Compound; Symmetry; Case; Theory; Remark; Result
O-covered cubic TaN(100) at a coverage of 1.3 O atoms/nm², starting from the clean surface; -; periodic surface cell, 0.77 nm² in area; r²SCAN+rVV10; "a rebuilt layer, which a real surface needn't reach; the starting surface has a lower form"; "work function 3.98 eV; change in work function from the unmodified surface 0.85 eV"
single Y atom on free-standing graphene with a C monovacancy; -; as-landed position, N_sheet = 71 with PBC; r²SCAN+rVV10; -; work function (on the atom's side) 3.51 eV
an adlayer of Cp on Al-terminated θ-CuAl2(001); -; 1.46 nm² cell; rev-vdW-DF2; the surface itself rearranges; "work function (4.8 per nm²) 4.40 eV; mean Bader charge per adsorbate (4.8 per nm²) -0.87 e; work function (5.5 per nm²) 4.15 eV; mean Bader charge per adsorbate (5.5 per nm²) -0.97 e"
Si-covered Ir(211) surface (atomic Si adlayer); -; slab area 1.09 × 10⁻¹⁴ cm² per cell; rev-vdW-DF2; -; "work function (7.3 per nm²) 5.10 eV; mean Bader charge per adsorbate (7.3 per nm²) 0.79 e; work function (9.1 per nm²) 5.11 eV; mean Bader charge per adsorbate (9.1 per nm²) 0.74 e; work function (11.0 per nm²) 5.05 eV; mean Bader charge per adsorbate (11.0 per nm²) 0.71 e"
an adlayer of N(CH3)2 on Ni/Si-terminated NiSi(111); -; 1.16 nm² cell; rev-vdW-DF2; -; "work function (3.5 per nm²) 3.69 eV; mean Bader charge per adsorbate (3.5 per nm²) -0.74 e; work function (4.3 per nm²) 3.61 eV; mean Bader charge per adsorbate (4.3 per nm²) -0.74 e; work function (5.2 per nm²) 3.44 eV; mean Bader charge per adsorbate (5.2 per nm²) -0.74 e"
Ir lattice-matched in-plane to an V(100) substrate; -; 2 ML film; r²SCAN+rVV10; the slab's magnetism may be an artefact; "work function 5.37 eV; shortest distance from the first layer to substrate V 2.56 Å; Bader charge per atom of the first layer -0.71 e; magnitude of the top layer's Hirshfeld spin moment per atom 1.08 μB; top layer's d-band centre relative to the Fermi level -1.81 eV"
single Ti atom on S-deficient freestanding monolayer 1T-TiS2, with a closest pair of S atoms removed from the top and bottom surfaces; -; as-landed position, N_sheet = 46 with PBC; r²SCAN+rVV10; -; work function (on the atom's side) 4.99 eV
an adlayer of ZrCp on Si-terminated ZrSi2(021) (axes c < a < b); -; 1.53 nm² cell; rev-vdW-DF2; -; "work function (5.2 per nm²) 3.70 eV; mean Bader charge per adsorbate (5.2 per nm²) 0.56 e"
MoSi2; I4/mmm; free-standing 0.78 nm thick (001) film, 6 atomic layers, both faces Si-terminated and cut 1.29 Å above the next Mo layer, with 9.7 H atoms/nm² adsorbed in an ordered layer on the top face; r2SCAN; this method missed its lab check on elements' work functions; work function (mean of the top and bottom faces) 4.66 eV
TiN(111), with a full layer of O in the places of the next N, after adsorbing 9.7 F per nm²; -; periodic surface cell, 0.93 nm² in area; r²SCAN+rVV10; a rebuilt layer, which a real surface needn't reach; "work function 6.49 eV; change in work function from the unmodified surface 0.86 eV"
atomic iodine on the Si-terminated (011) face of PtSi (axes b < a < c); -; slab area 1.58 × 10⁻¹⁴ cm² per cell; rev-vdW-DF2; -; "work function (0.6 per nm²) 5.08 eV; mean Bader charge per adsorbate (0.6 per nm²) -0.43 e; work function (2.5 per nm²) 5.06 eV; mean Bader charge per adsorbate (2.5 per nm²) -0.42 e; work function (3.8 per nm²) 5.04 eV; mean Bader charge per adsorbate (3.8 per nm²) -0.42 e"
Al/Ni-terminated NiAl(110) bearing a Cp adlayer; -; slab area 0.94 × 10⁻¹⁴ cm² per cell; rev-vdW-DF2; a forced packing, past saturation; "work function (6.4 per nm²) 4.02 eV; mean Bader charge per adsorbate (6.4 per nm²) -0.57 e"